crystal & symmetry & system & functional & S (300 K, doping 1e+18 cm⁻³) [uV/K] & S (300 K, doping 1e+19 cm⁻³) [uV/K] & S (300 K, doping 1e+20 cm⁻³) [uV/K] & S (300 K, doping 1e+21 cm⁻³) [uV/K] \\
\hline
2H-CuAlO2 & P63/mmc & electrons & HSE06 + spin-orbit coupling & -466 & -272 & -102 & -61 \\
Zn3Ti2O7 & Cmc21 & electrons & r²SCAN + spin-orbit coupling & -696 & -498 & -306 & -153 \\